Simulation summary

- inward hopping of H atoms at the stepped (211) facet of Rh, the most weakly bound atom of an adsorbed layer of 15.5 H atoms/nm² (11 per cell), with the others left on the surface, from its most stable site up to 2.15 Å deep to that 2.15 to 4.3 Å deep, no tunneling: BEEF-vdW + harmonic transition-state theory on rescaled rev-vdW-DF2 geometries and vibrations (remark: not checked against measurements) decimal logarithm of the rate constant k in reciprocal seconds at 200 °C 7.6, decimal logarithm of the rate constant k in reciprocal seconds at 300 °C 8.5, decimal logarithm of the rate constant k in reciprocal seconds at 400 °C 9.2
- Ge, substitutional manganese (Mn$_{\mathrm{Ge}}$), at the measured lattice, charge -2, spin 5/2, about Td symmetry, nucleus: Mn with 4 Ge at 2.45 to 2.46 Å, part of the defect and with the most spin: r2SCAN on HSE06 geometries (remark: transition-metal guests' couplings missed their lab check; the orbital term is left out, and may be large) ⁵⁵Mn isotropic hyperfine coupling constant 2.69 MHz, dipolar part T of the ⁵⁵Mn hyperfine interaction (A∥ = a$_{iso}$ + 2T) 0.00 MHz
- HfC [Fm$\bar{3}$m, cubic], interstitial rhenium diffusion: r2SCAN meta-GGA Bader charge of Re in the lowest-energy configuration 0.49 e, m_Re, lowest-energy state 0 μ_B, defect relaxation volume in the ground state 27.5 Å³, minimum Re-C distance in the ground state 1.95 Å, minimum Re-Hf distance in the ground state 2.25 Å
- the aqueous cleavage of the Zr-O bond of Zr(OH)3-OZr(OH)3 (a cluster model of ZrO2) by H3PO4, 4 further explicit waters, etchant at 1 mol/L, a path on which the metal first binds the new group: ωB97M-V/SMD//B3LYP-D4 (remark: this method missed its lab check; includes the metal's uptake of water; the metal may hold too few waters; forms with a further bridge, which can be much lower, were left out) reactant complex (RC) electronic energy relative to infinitely separated reactants -202.3 kJ mol⁻¹, electronic energy of the Zr–O bond-forming first transition state with respect to the separated reactants -177.5 kJ mol⁻¹, electronic energy of the first intermediate (bond intact, new non-water ligand on the metal) relative to the separated reactants -229.8 kJ mol⁻¹, electronic energy of TS2 (H transfer) relative to the separated reactants -190.2 kJ mol⁻¹, electronic energy of IM2 (uncleaved, with a new non-water group attached to the metal) relative to the sum of the isolated reactant energies -194.3 kJ mol⁻¹, electronic energy of the third transition state (Zr–O bond breaking) with respect to the separated reactants -173.1 kJ mol⁻¹